First-principles data

When the reaction O(surface) + 2 HCl(g) → 2 Cl(surface) + H2O(g) on MgO(100), starting from the clean surface, with 2.8 O per nm² each exchanged for 2 Cl (in-plane supercell area: 1.41 nm2) is calculated with r2SCAN+rVV10 (remark: not checked against measurements; a rebuilt layer, which a real surface needn't reach), the mean energy change of the reaction on going from zero to this coverage is -1.21 eV and the ΔEr averaged over the coverage interval starting at 0.7 nm⁻² and ending at this coverage is -1.32 eV.